Calculated properties

a-Si3N4 with 4.3 NH2/nm² and 4.3 NH/nm², full inhibitor layer of acetic acid (bound by AcOH + NH2* → C2H3O2* + NH3), grafting density 4.3 molecules/nm², 1.16 nm² simulation cell; optB88-vdW//r2SCAN+rVV10 (remark: r2SCAN+rVV10 missed its lab check on layers' densities and losses; one patch of a glass that a learned potential made; the slab has a lower form); mean energy of reaction per molecule -0.60 eV; reaction energy for reinstating the most weakly bound molecule in the layer -0.51 eV
Zn diffusion in bulk fcc Al; RPBE (remark: the same calculation in r2SCAN missed its lab check); Ea (diffusion, incl. any defect formation) 1.17 eV
α-PbO2-type TiO2 with 2 Pb for Ti and 2 O vacancies in 8 formula units, most stable arrangement identified, cell fully relaxed at 0 GPa; LDA (remark: the same calculation in r2SCAN+rVV10 missed its lab check; the rutile cell is probably only metastable; the rutile cell is partly reconstructed; the α-PbO2-type cell is probably only metastable; the α-PbO2-type cell is partly reconstructed; these methods wrongly put other TiO2 phases below rutile; the α-PbO2-type cell's phonons weren't tested); total energy referenced to the rutile polymorph -34.2 meV per formula unit
one I-for-Si substitution 0.4 Å deep in TaSi2(10-12) with Si termination, optimized geometry has I off its nominal site; rev-vdW-DF2 (remark: this method missed its lab check on pure metals); E_sub (I from HI(g) − ½H2(g), Si to Si(s)) -1.33 eV; impurity segregation energy, E(this site) − E(same site type 4.2 Å deep) -4.86 eV